Calculated properties

TaWMo5 [I4mm, #107], Mo-site Hf (Hf_{Mo}) (site 1 of 5), 1 in 25 by r²SCAN -> electronic density of states near the Fermi level (within about 0.4 eV) 0.477 states/eV per atom
Pt2B [P63/mmc, #194], B-site S (S_{B}), 1 in 8 by vdW-DF2 -> electronic density of states near the Fermi level (within about 0.4 eV) 0.491 states/eV per atom
La2Pt2In [P4/mbm, #127] by GGA-PBEsol -> electronic density of states near the Fermi level (within about 0.4 eV) 0.621 states/eV per atom
Sc4SnN2S [P-6m2, #187] by LDA -> electronic density of states near the Fermi level (within about 0.4 eV) 0.349 states/eV per atom
Ga3Al2N4P [Cm], Pb substituting for Ga (next to 4 N), 1 in 9 by r²SCAN -> electronic density of states near the Fermi level (within about 0.4 eV) 0.119 states/eV per atom
IrPd7 [Fm-3m, #225], neutral Pd-site vacancy (V_{Pd}) (next to 2 Ir and 10 Pd), 32-atom cell by r²SCAN -> electronic density of states near the Fermi level (within about 0.4 eV) 1.525 states/eV per atom
LaAg6Al6 [C2/m], neutral Ag vacancy (site 2 of 3), 26-atom cell by r²SCAN -> electronic density of states near the Fermi level (within about 0.4 eV) 0.322 states/eV per atom
Zr3GeN [Cmcm, #63] by LDA -> electronic density of states near the Fermi level (within about 0.4 eV) 0.484 states/eV per atom
Eu2Zn4Si3Ge [Amm2] by PBEsol+D3(BJ)+U -> electronic density of states near the Fermi level (within about 0.4 eV) 0.283 states/eV per atom, spin polarization ratio near the Fermi energy 13.47 %, largest atomic spin magnetic moment 6.715 μ_B
WMo2VSe8 [Pmm2, #25], neutral W interstitial (W_{i}), 24-atom cell by r2SCAN+rVV10 -> electronic density of states near the Fermi level (within about 0.4 eV) 0.222 states/eV per atom, spin polarization ratio near the Fermi energy 39.71 %, cell spin magnetic moment 4.032 μ_B, largest atomic spin magnetic moment 2.091 μ_B
MgLaRhGe2 [I-4m2], Sr substituting for La, 1 in 5 by optB88-vdW -> electronic density of states near the Fermi level (within about 0.4 eV) 0.554 states/eV per atom
VAu5 [P2/m, #10] by AM05 -> electronic density of states near the Fermi level (within about 0.4 eV) 0.812 states/eV per atom, spin polarization ratio near the Fermi energy 47.81 %, largest atomic spin magnetic moment 2.219 μ_B
Ti3C2Si [P63/mmc], Hf substituting for Ti (3-fold site), 1 in 24 by rev-vdW-DF2 -> electronic density of states near the Fermi level (within about 0.4 eV) 0.309 states/eV per atom
TaWV2Se8 [Imm2, #44], vanadium-site Sc (Sc_{V}), 1 in 4 by r2SCAN+D3(BJ)-ATM -> electronic density of states near the Fermi level (within about 0.4 eV) 0.478 states/eV per atom, spin polarization ratio near the Fermi energy 29.24 %, cell spin magnetic moment 2.471 μ_B, largest atomic spin magnetic moment 0.975 μ_B
TiMo2SiC4 [P3m1, #156] by GGA-PBEsol -> electronic density of states near the Fermi level (within about 0.4 eV) 0.290 states/eV per atom
B2 VRu [Pm-3m, #221], vanadium-site Ti (Ti_{V}), 1 in 16 by r2SCAN+SOC -> electronic density of states near the Fermi level (within about 0.4 eV) 1.504 states/eV per atom
L12 FePt3 [Pm-3m], Sc substituting for Pt, 1 in 24 by r²SCAN (remark: not the ground state) -> electronic density of states near the Fermi level (within about 0.4 eV) 0.725 states/eV per atom, spin polarization ratio near the Fermi energy -36.28 %, largest atomic spin magnetic moment 3.583 μ_B
K3Sb2 [C2/c], Rb substituting for K (14-fold site), 1 in 18 by r2SCAN+SOC -> electronic density of states near the Fermi level (within about 0.4 eV) 0.652 states/eV per atom
Ti9Ta2Pd16 [Fmm2, #42], far pair by HSE03 -> electronic density of states near the Fermi level (within about 0.4 eV) 0.597 states/eV per atom
WPt9In2 [P4/mmm, #123] by r2SCAN+rVV10 -> electronic density of states near the Fermi level (within about 0.4 eV) 0.483 states/eV per atom
Sc2Si3 [Fdd2, #43], Sc-site Zr (Zr_{Sc}), 1 in 12 by HISS -> electronic density of states near the Fermi level (within about 0.4 eV) 0.261 states/eV per atom
Ni4AuAl3 [P4/mmm, #123] by BLYP -> electronic density of states near the Fermi level (within about 0.4 eV) 0.471 states/eV per atom
TaPt3Se8 [P-3m1, #164], neutral Pt-site vacancy (V_{Pt}) (site 1 of 2), 36-atom cell by r2SCAN+D3(BJ) -> electronic density of states near the Fermi level (within about 0.4 eV) 0.426 states/eV per atom
BaAg3Sb2 [C2/m, #12] by LDA -> electronic density of states near the Fermi level (within about 0.4 eV) 0.245 states/eV per atom